Computed values

We ran r2SCAN on a Si vacancy near the interface of pseudomorphic Si0.5Ge0.5 on Si(001) (4.8 Å into the Si from interface 1, at a site bonded to 4 Si) (remark: one site in one model; shallow levels aren't counted) and found that its equilibrium trap charge state with the Fermi level at Ev of Si0.5Ge0.5 is 0.00 e and its stable charge state for the Fermi level at the Si0.5Ge0.5 conduction band minimum is -2 e. When a F substitutional on O complexed with a Cl substitutional on O (F_O–Cl_O) in alpha-Al2O3 (global-minimum configuration found for each charge state) is calculated with HSE06 (remark: not checked against measurements), the relaxation volume (charge state -2, electron reservoir at the VBM) is 28.0 Å3, the relaxation volume in charge state -2 with the Fermi level at the conduction band minimum is 11.6 Å3, the slope of defect formation energy vs. (001) biaxial tensile strain, charge state -2, Fermi level at VBM is -1004 meV/%, the minimum ∂E_form/∂ε over orientations, uniaxial tension along [100] with lateral relaxation, charge state -2, Fermi level at Ev is -467 meV/% and the upper limit over orientations of the formation energy vs. tensile strain slope, uniaxial stress along [100], charge -2, Fermi energy at the valence band edge is -217 meV/%.